DFT results

m-HfO₂(1̄11) with surface hydroxyls present as bridging OH (2.3 nm⁻²) and terminal OH (2.3 nm⁻²), inhibitor layer of butanethiol (bound by BuSH + OH* → C4H9S* + H2O), in-plane cell area 1.31 nm²; r2SCAN+rVV10 (remark: this method missed its lab check on layers' densities and losses); reaction energy per added molecule from 0 to 0.8 per nm² -0.35 eV
TiN(111), with a full layer of O in the places of the next N, and H on one O in three, carrying the product of O-H* + Ru(EtCp)(NC4H4) → O-Ru(EtCp)* + pyrrole, reaction Ru(EtCp)* + H2 → RuH(EtCp)* + H* (with that H on an atom that held the fragment), 0.93 nm² surface unit cell, gas-phase pressure of 10 Pa; transition-state theory on r2SCAN+rVV10 (remark: not checked against measurements; the precursor's own reaction is doubtful); Arrhenius activation energy of the reaction from the adsorbed state at 250 °C 0.64 eV; log₁₀ of the Arrhenius prefactor for the surface reaction starting from the adsorbed state, in s⁻¹, at 250 °C 11.4; log10 of the rate constant from the adsorbed state in s⁻¹ at 250 °C 5.3; log10 of the reverse rate constant in s⁻¹ at 250 °C 12.7; log10(forward TOF / s⁻¹) at 250 °C, without the back reaction -2.5